HSE06 on r²SCAN+rVV10 geometries predicts that a freestanding Hf0.5Zr0.5O2 membrane with (010) faces and 6 cation layers, derived from the monoclinic P21/c polymorph (Hf and Zr in alternate planes, with 2 × (O replaced by 2 F) on each face per 27 Å² cell) (remark: this method missed its lab check; the k-mesh can miss a band edge) has an ionisation energy (from the bulk band edge, face with the higher vacuum level) of 9.89 eV and an ionisation energy (from the bulk band edge, face with the lower vacuum level) of 8.98 eV.

r²SCAN+rVV10 gives a slab model of the tetragonal ZrO2 (101) surface (P42/nmc, free-standing, 6 cation layers) (indexed on a 3.6 × 3.6 × 5.2 Å cell, bare, doped with 1 Nb for Zr and 1 N for O per 45 Å² cell, dopants in the middle layers) (remark: not checked against measurements; the k-mesh can miss a band edge) an ionisation energy (face with the higher vacuum level) of 7.13 eV, an ionisation energy (face with the lower vacuum level) of 7.06 eV, an electron affinity (face with the higher vacuum level) of 3.46 eV, an electron affinity (face with the lower vacuum level) of 3.39 eV and a theoretical band gap (counting any surface states) of 3.7 eV.

r²SCAN+rVV10 gives a free-standing GeO2(001) thin film (rutile, P42/mnm, 10 cation layers) (2×2 cell, with 4 H2O taken up on each face per 78 Å² cell) (remark: not checked against measurements; sensitive to the arrangement of H; the k-mesh can miss a band edge) an ionisation energy (mean of both faces) of 6.46 eV, an electron affinity (mean of both faces) of 3.72 eV and a theoretical band gap (counting any surface states) of 2.7 eV.

r²SCAN+rVV10 predicts that a free-standing (001) film of 10 cation layers cut from rutile (P42/mnm) TiO2 (2×2 cell, with 8 HF taken up on each face per 84 Å² cell) (remark: the same calculation in HSE06 missed its lab check; sensitive to the arrangement of H; the k-mesh can miss a band edge) has an ionisation energy (from the bulk band edge, face with the higher vacuum level) of 7.68 eV and an ionisation energy (from the bulk band edge, face with the lower vacuum level) of 7.66 eV.

r²SCAN+rVV10 gives a freestanding Hf0.5Zr0.5O2 membrane with (-111) faces and 6 cation layers, derived from the monoclinic P21/c polymorph (Hf and Zr in alternate planes, bare, doped with 2 Sm for Hf and 1 O vacancy per 44 Å² cell, dopants in the middle layers) (remark: not checked against measurements; the k-mesh can miss a band edge; 4f levels left out) an ionisation energy (face with the higher vacuum level) of 6.89 eV, an ionisation energy (face with the lower vacuum level) of 6.36 eV, an electron affinity (face with the higher vacuum level) of 3.38 eV, an electron affinity (face with the lower vacuum level) of 2.85 eV and a theoretical band gap (counting any surface states) of 3.5 eV.

one-shot HSE06 on r²SCAN+rVV10 orbitals and geometries gives a free-standing (100) film of 6 cation layers cut from non-polar orthorhombic (Pbcn) ZrO2 (indexed on a 5.0 × 5.6 × 5.2 Å cell, bare) (remark: not checked against measurements; the Pbcn crystal isn't quite a minimum; it may have no barrier to the lower form; only metastable; the k-mesh can miss a band edge) an ionisation energy (mean of both faces) of 7.83 eV and an electron affinity (mean of both faces) of 2.88 eV.

r²SCAN+rVV10 gives a free-standing (0001) film of 3 cation layers cut from wurtzite (P63mc) GaN (2×2 cell, with 3 × (OH⁻ added on the positive face and H⁺ added on the negative face) per 35 Å² cell) (remark: the same calculation in HSE06 missed its lab check; sensitive to the arrangement of H; the k-mesh can miss a band edge) an ionisation energy (from the bulk band edge, polarization's positive face) of 4.95 eV.

one-shot HSE06 on r²SCAN+rVV10 orbitals and geometries gives a free-standing (210) slab of antipolar orthorhombic (Pbca) HfO2 with 8 cation layers (indexed on a 10.0 × 5.2 × 5.0 Å cell, with 3 H2O taken up on each face per 73 Å² cell) (remark: not checked against measurements; sensitive to the arrangement of H; the k-mesh can miss a band edge) an ionisation energy (mean of both faces) of 7.08 eV, an electron affinity (mean of both faces) of 1.31 eV and a theoretical band gap (counting any surface states) of 5.8 eV.

r²SCAN+rVV10 gives a Pca2_1 Hf0.5Zr0.5O2 (001) slab in vacuum (6 cation layers) (polar axis c, Hf and Zr in alternate planes, 1×2 cell, with 2 × (OH⁻ added on the positive face and H⁺ added on the negative face), doped with 1 La for Hf and 1 F for O per 53 Å² cell, dopants in the outermost cation layer at the polarization's negative face) (remark: not checked against measurements; sensitive to the arrangement of H; the k-mesh can miss a band edge) an ionisation energy (polarization's positive face) of 6.86 eV, an ionisation energy (polarization's negative face) of 5.89 eV, an electron affinity (polarization's positive face) of 2.66 eV, an electron affinity (polarization's negative face) of 1.68 eV and a theoretical band gap (counting any surface states) of 4.2 eV.